Simulation summary

r²SCAN predicts that MnPt12Sn3 (P4/mmm) has a density ρ of 17.86 g/cm^3, an energy relative to competing phases of 3 meV per atom, an energy of cohesion of 5.46 eV atom⁻¹ and an electronic DOS g(EF) of 0.50 per eV per atom. r²SCAN gives RbWO3 (Pm-3m) a density ρ of 8.44 g/cm^3, an energy relative to competing phases of 83 meV per atom, an energy of cohesion of 5.67 eV atom⁻¹ and an electronic DOS g(EF) of 0.20 per eV per atom.